Calculated properties

We ran ωB97M(2)//PBE0-D3(BJ) on the gas-phase reaction VCl4 + NH3 → VCl3(NH2) + HCl (remark: not checked against measurements) and found that its reaction enthalpy ΔHr at T = 298 K is 31.8 kJ mol⁻¹.